Crystal	Symmetry	Functional	Mean density of states in a window of roughly ±0.2 eV centred on EF [states/eV per atom]
Nb2Ru5Ir	Amm2	HSEsol	0.825